Within GGA-PBEsol, YB in P21/m is found to have a near-Fermi-level density of states (DOS, window half-width ≈ 0.4 eV) of 0.655 states/eV per atom.
WH in P6$_{3}$/mmc, #194 ((0001) plane strained biaxially by -3%) was studied in r²SCAN, where its atomic volume equals 8 Å3/atom.